Calculated properties

* RbBiO2 [C2/c], (110) facet: r2SCAN+rVV10 surface energy 0.4 J/m²
* HgBeSe2 [I-42d], (102) facet: r2SCAN+rVV10 surface energy 0.5 J/m²